At the evGW0 from r2SCAN level, high-temperature Ge₃Ru₂ shows a minimum vertical QP gap in eigenvalue-only self-consistent GW with fixed W (evGW0) of 0.90 eV. When Ge3Ru2 (P-4c2) is measured, the band gap is 0.34 eV (tetragonal (high-temperature), high-temperature phase, from resistivity, resistivity vs temperature).